Q: What does r2SCAN give for cubic calcium oxide CaO (space group Fm-3m, no. 225) (pure shear stress on the (111) plane in the [11-2] direction) (remark: past the first instability in r2SCAN)?
A: The stiffness of the softest long-wavelength acoustic wave (at 21% shear strain) is 25.5 GPa and the stiffness of the softest long-wavelength acoustic wave (at 35% shear strain) is -5.2 GPa.

Task: estimate the optB86b-vdW on r2SCAN geometries result for Cd diffusing by the vacancy mechanism in tetragonal niobium nitride Nb<sub>4</sub>N<sub>3</sub> (space group I4/mmm, no. 139) (Nb-site species + V_Nb pair, chemical-potential range cut off by elemental precipitation or spontaneous vacancies, stability against other compounds not imposed) (remark: the same calculation in r2SCAN missed its lab check; diffusion in real samples may be far faster).
Answer: activation energy of diffusion with equilibrium vacancies (Nb-rich) 5.25 eV and activation energy of diffusion with equilibrium vacancies (N-rich) 3.24 eV

Task: estimate the r2SCAN+rVV10 result for the band of the O-H stretch of OH bonded to Ga (one mode per cell) at the reacting site before the step O-H* + O-AlMe2* → (O)2AlMe* + CH4 (earlier: AlMe3 monomer binds at O-H and loses Me as CH4) on amorphous InGaZnO<sub>4</sub> with 6.9 OH/nm² (A<sub>cell</sub> = 1.2 nm²) (remark: one small patch, and a learned potential made the glass; noisy force constants).
Answer: Cartesian force constant between the bond's two atoms (along the bond) 49.9 eV/Å²

Q: What does HSE06 ΔSCF give for a Zn atom (bonded to 4 O at 1.91 to 2.07 Å; 2.1 Å from the defect's centre; 5.4 Å into the amorphous In3GaZn2O8 from the interface) at an O vacancy (charge 0; 4.0 Å into the amorphous In3GaZn2O8 from the interface) in a stack of amorphous HfO2 on amorphous In3GaZn2O8 (remark: atoms' shifts narrowly missed their lab check; one small model of the interface; includes a wider rearrangement of the stack; atoms move off their sites; the defect has rebonded away from its first site)?
A: The core-level Zn 2p binding-energy shift (relative to the same atom without the defect) is 0.52 eV.

Task: estimate the PBEsol ΔSCF on r2SCAN geometries result for a N<sub>O</sub>-Ti<sub>In</sub> pair in cubic In<sub>2</sub>O<sub>3</sub> (charge +2, on the In site with 6 O at 2.13 to 2.23 Å, atom: N with 1 O at 1.51 Å, 1 Ti at 1.93 Å and 2 In at 2.36 Å, part of the defect) (remark: such values missed their lab check).
Answer: core-level N 1s binding-energy shift (relative to N on O's site at charge -1) 3.36 eV

Task: estimate the PBEsol on rescaled r2SCAN geometries result for F bound to the Si vacancy in tetragonal molybdenum silicide MoSi<sub>2</sub> (space group I4/mmm, no. 139) (remark: not checked against measurements).
Answer: log10 of the vacancies per host atom needed to trap half of the F (100 °C) -57.8, log10 of the vacancies per host atom needed to trap half of the F (400 °C) -32.1 and log10 of the vacancies per host atom needed to trap half of the F (800 °C) -20.2

Q: What does ωB97X-D3(BJ) give for the gas-phase protolysis Hf(N(CH3)2)3Cp + HCl → Hf(N(CH3)2)2CpCl + HN(CH3)2?
A: The reaction entropy at 298 K and 1 bar is 22.6 J/(mol K) and the zero-point contribution to the reaction enthalpy is 16.4 kJ/mol.

Task: estimate the r2SCAN result for an O atom (bonded to 1 In and 2 Ga; 2.93 Å from the defect) at an O vacancy (charge +2; the missing O was bonded to 1 In and 2 Ga; nearest metals In at 2.4 Å, Ga at 2.5 Å, Ga at 2.6 Å, Ga at 2.8 Å and Ga at 3.2 Å) in amorphous In-Ga-O with In:Ga = 1:2 (remark: not checked against measurements; a learned potential made the glass; includes a lasting rearrangement of the glass; without the cell's charged background, about 0.2 eV higher per unit of positive charge; with the core hole its sign may differ).
Answer: initial-state O 1s binding-energy shift (relative to its element's mean in the defect-free film) 0.35 eV and initial-state O 1s binding-energy shift (relative to the same atom without the defect) 0.03 eV

Q: What does rev-vdW-DF2//r2SCAN+rVV10 give for the etch step H(g) → H (on the site's neighbour Si), with the surface's Si-Si parted (the first reaction of H• near the Ge-Si back bond of (*Ge)(*Si)(*SiF)GeF) on F-terminated Si<sub>0.5</sub>Ge<sub>0.5</sub>(100)-(2×1) with one F per dimer atom (near the site: one Si that starts bonded to Si at 2.34, Si at 2.37, Si at 2.37 and Ge at 2.40 Å, 1.22 nm² cell) (remark: not checked against measurements; one random arrangement of the alloy)?
A: The reaction energy (from the separated reactants to the product) is -1.15 eV.

Task: estimate the collision theory for hard spheres 5 Å across result for the gas-phase ligand-exchange reaction WBr5 + AlH(CH3)2 → WHBr4 + Al(CH3)2Br (remark: not checked against measurements; no saddle was found, and the real rate may be far lower).
Answer: log10 of an upper bound on the rate constant in cm³ molecule⁻¹ s⁻¹ (100 °C, high-pressure limit) -9.5, log10 of an upper bound on the rate constant in cm³ molecule⁻¹ s⁻¹ (200 °C, high-pressure limit) -9.5, log10 of an upper bound on the rate constant in cm³ molecule⁻¹ s⁻¹ (300 °C, high-pressure limit) -9.4 and log10 of an upper bound on the rate constant in cm³ molecule⁻¹ s⁻¹ (400 °C, high-pressure limit) -9.4

Q: What does DD-PBE0 give for F on O's site in amorphous In-Ga-Zn oxide (In:Ga:Zn = 3:1:1) (at an O site originally bonded to Zn at 2.07 Å, In at 2.12 Å, In at 2.16 Å, In at 2.22 Å) (remark: a learned potential made the glass; not checked against measurements; one site in one model)?
A: The Fermi level, counted upwards from the conduction band minimum, at which the ion takes two electrons and parts into a neutral O vacancy and a distant ion (charge +1) is 0.36 eV.

Q: What does ωB97X-D3(BJ) give for the transition state of the gas-phase protolysis Rh(EtCp)(CO)2 + HCl → RhCl(CO)2 + EtCpH (singlet path; EtCpH: 1-ethylcyclopentadiene)?
A: The H-C distance (forming bond) is 1.30 Å and the H-C Mayer bond order (forming bond) is 0.52.

Task: estimate the r2SCAN+rVV10 result for trigonal tin sulfide SnS<sub>2</sub> (space group P-3m1, no. 164) (1T phase, [10-10] uniaxial tensile loading, remaining stresses relaxed to zero) (remark: past the first instability in r2SCAN+rVV10).
Answer: stiffness of the softest long-wavelength acoustic wave (at 15% tensile strain) 3.9 GPa

Task: estimate the ωB97M-V/SMD//B3LYP-D4 result for the aqueous cleavage of the Sn-O bond of Sn(OH)3-OZn(OH)(H2O)2 (a cluster model of an oxide of In, Ga, Zn or Sn, such as IGZO or ITO) by acid hydrolysis with H3O⁺ (1 M etchant, +3 explicit H2O, hydrolytic cleavage) (remark: this method missed its lab check; includes the metal's uptake of water; the metal may hold too few waters; forms with a further bridge, which can be much lower, were left out).
Answer: electronic energy of the reactant complex relative to the separated reactants -202.4 kJ/mol and electronic energy of the transition state relative to the separated reactants (Sn-O breaks and H transfer) -146.3 kJ/mol

Task: estimate the harmonic transition-state theory on RPBE//rev-vdW-DF2 result for the reaction H2O* → OH* + H* on Mo(110) precovered with 3.6 PF3 per nm² (1.12 nm² cell).
Answer: log10 of the forward rate constant in s⁻¹ (200 °C) 11.6, log10 of the forward rate constant in s⁻¹ (300 °C) 11.9, log10 of the forward rate constant in s⁻¹ (400 °C) 12.1 and log10 of the backward rate constant in s⁻¹ (300 °C, per site at unit coverages) 1.0

Task: estimate the PBEsol result for polar orthorhombic (Pca21) HfO2 with Al on 6.25% of the cation sites and H on 3.12% of the anion sites (stress-free, one quasi-random Hf30Al2O62H2 cell, uniform polarization reversal with oxygen crossing the cation planes, through Pbcm) (remark: the same calculation in r2SCAN+rVV10 missed its lab check; real films switch at far lower fields).
Answer: intrinsic coercive field from the path's steepest slope (forward) 18.0 MV/cm and intrinsic coercive field from the path's steepest slope (backward) 15.1 MV/cm

Q: What does r2SCAN-D4/SMD//B3LYP-D4 give for the aqueous cleavage of the Si-N bond of Si(NH2)F2-N(SiH3)2 (a cluster model of silicon nitride) by water (helped by NH3) (3 further explicit waters, etchant at 1 mol/L, associative path) (remark: this method missed its lab check)?
A: The Gibbs energy of the fourth transition state relative to the separated reactants (Si-O forms, 25 °C) is -2.9 kJ/mol, the Gibbs energy of the fourth intermediate relative to the separated reactants (adduct, 25 °C) is -30.8 kJ/mol, the Gibbs energy of the fifth intermediate relative to the separated reactants (adduct, 25 °C) is -43.4 kJ/mol, the Gibbs energy of the sixth transition state relative to the separated reactants (H transfer, 25 °C) is -21.4 kJ/mol, the Gibbs energy of the sixth intermediate relative to the separated reactants (adduct, 25 °C) is -23.4 kJ/mol and the Gibbs energy of the seventh transition state relative to the separated reactants (Si-N breaks, 25 °C) is -14.6 kJ/mol.

Q: What does PBEsol give for migration of ruthenium in the plane of the coincidence interface between Cu(111) and the Ti-terminated (111) face of TiN (periodic interface cell with 4:3 surface cells, 30° between the lattices, TiN strain -2.4% × -2.4%) (remark: the same calculation in r2SCAN missed its lab check; an idealized interface; may depend on the cell's width)?
A: The segregation energy from its most stable site in bulk Cu (negative if bound) is -0.92 eV.

Task: estimate the optB88-vdW//rev-vdW-DF2 result for CH<sub>3</sub>N(CH<sub>3</sub>)CH<sub>2</sub>C(CH<sub>3</sub>)O adsorbed on the Al/Ni-terminated (110) surface of NiAl precovered with 2.4 dmap per nm² (1.64 nm² cell, dmap: 1-dimethylamino-2-propoxide) (remark: the same calculation in rev-vdW-DF2 missed its lab check on clean surfaces; the layer has a lower arrangement that the search missed; the clean surface's cell may differ in width; it binds differently on the clean surface).
Answer: change in adsorption energy from the clean surface (positive if weaker) 0.98 eV

Task: estimate the r2SCAN+rVV10 result for polar orthorhombic (Pca21) Hf0.5Zr0.5O2 with Tm on 6.25% of the cation sites and compensating vacancies on 1.56% of the O sites (stress-free, one quasi-random Hf15Zr15Tm2O63 cell, single domain, axis 1 the long one and 3 along the polarization as counted from fluorite).
Answer: clamped-ion piezoelectric constant e33 0.60 C/m², internal-strain part of the piezoelectric constant e33 -1.99 C/m² and clamped-ion elastic constant C33 431 GPa

Task: estimate the optB86b-vdW on r2SCAN geometries result for Sc diffusing by the vacancy mechanism in trigonal tungsten carbide W<sub>2</sub>C (space group P-31m, no. 162) (W-site substitutional–vacancy pair, vacancy also on the W site) (remark: the same calculation in r2SCAN missed its lab check).
Answer: activation energy of diffusion at a fixed vacancy concentration 3.04 eV

Q: What does transition-state theory on ωB97M-V//r2SCAN+rVV10 give for the reaction In(CH3)3(g) → In(CH3)2* + CH3* (dissociative adsorption) at two atoms of one trimer (bare As and bare As) on clean InAs(111)B-2×2 (1.92 nm² cell) (remark: r2SCAN+rVV10 missed its lab check on barriers)?
A: The log10 of the rate of crossing the barrier in s⁻¹ (from the gas at 1 Torr, per free site, 400 °C) is -5.7, the log10 of the rate of crossing the barrier in s⁻¹ (from the gas at 1 Torr, per free site, 550 °C) is -4.5, the log10 of the rate of crossing the barrier in s⁻¹ (from the gas at 1 Torr, per free site, 700 °C) is -3.7, the log10 of the rate constant of crossing the barrier in s⁻¹ (from the adsorbed state, 400 °C) is 1.8, the log10 of the rate constant of crossing the barrier in s⁻¹ (from the adsorbed state, 550 °C) is 3.7 and the log10 of the rate constant of crossing the barrier in s⁻¹ (from the adsorbed state, 700 °C) is 5.1.

Q: What does PBEsol on r2SCAN geometries give for an extra Ag atom in amorphous LaAlO3 (Fermi level at mid-gap) (remark: not checked against measurements; a learned potential made the glass)?
A: The most stable charge state is 1 e.

Q: What does rev-vdW-DF2//r2SCAN+rVV10 give for SiF<sub>4</sub> adsorbed on Si(111)-(1×1)-Cl with monolayer Cl termination of the top Si atoms (not dissociated, surface concentration 0.87E14 cm-2) (remark: not checked against measurements)?
A: The adsorption energy (negative if bound) is -0.14 eV.